crystal; system; method; remark; result
C interstitial near the SiO2/4H-SiC(11-20) interface; 0.9 Å into the amorphous SiO2 from interface 1, bonded to 1 C + 1 O at charge +2, bonded to 1 O at charge -2; hybrid DFT (HSE06); "one site in one model; a metastable level; includes a wider rearrangement of the stack; the defect moves or rebonds away from this site; not converged with the cell's size; its depth differs with its charge; this method missed its lab check"; "ε(-1/-2) − E_VBM, 4H-SiC 2.66 eV; EC − E(-1/-2) for 4H-SiC 0.47 eV; ε(-1/-2) − E_VBM, a-SiO2 5.05 eV; trap level (-1/-2) below EC of a-SiO2 2.42 eV"
interstitial H near the interface of Al2O3 on 4H-SiC(0001); 2.5 Å into the 4H-SiC from interface 1, the Si face, (0001), of 4H-SiC against Al2O3, bonded to 1 C + 1 Si at charge +1, bonded to 3 Si at charge -1; DFT (r2SCAN); "one site in one model; a metastable level in HSE06; the same calculation in HSE06 missed its lab check"; ε(0/-1) − E_VBM, 4H-SiC 0.89 eV